Calculated properties

HSE06 gives KEr<sub>2</sub>CuSe<sub>4</sub> (No. 63) (remark: 4f levels left out) a computed E<sub>g</sub> of 1.75 eV.
r2SCAN gives the (100) surface of Sc6MgNi2 (Immm) (no spin) a surface energy σ of 1.23 J/m^2.
r2SCAN gives NaNi4P3 (P4/mmm) a density ρ of 5.69 g/cm^3, an E<sub>compound</sub> − E<sub>competing</sub> phases of 2 meV atom⁻¹, a cohesive energy of 4.29 eV atom⁻¹ and a DOS at the Fermi level of 0.58 per eV per atom.
r2SCAN gives the (310) surface plane of YPt<sub>2</sub>Zn<sub>4</sub> (No. 136) a surface energy σ of 1.29 J/m^2.